Simulation summary

Q: What does r²SCAN give for the Be-N pair (Be_Ga–N_O) in β-Ga₂O₃ [C2/m, no. 12] (remark: Be_Ga–N_O(+1) is lower with its parts further apart)?
A: The metastable donor level (+1/0) above E_v is 1.19 eV.

Q: What does r²SCAN give for the Ge-N pair (Ge_Al–N_O) in α-Al₂O₃ [R-3c, no. 167]?
A: The metastable triple donor level (+3/+2) above E_v is -0.27 eV, the metastable acceptor level (0/-1) above E_v is 5.72 eV and the metastable double acceptor level (-1/-2) above E_v is 5.58 eV.

Task: estimate the HSE06 result for the vacancy-H pair (V_N–Hᵢ) in β-N₄Si₃ [P6₃/m, no. 176].
Answer: metastable double donor level (+2/+1) above E_v 2.27 eV, metastable double donor level (+2/+1) below E_c 3.50 eV, metastable double acceptor level (-1/-2) above E_v 3.55 eV and metastable double acceptor level (-1/-2) below E_c 2.23 eV

Q: What does r²SCAN give for an O self-interstitial in bixbyite In₂O₃ [Ia-3, no. 206]?
A: The metastable double acceptor level (-1/-2) above E_v is 1.44 eV.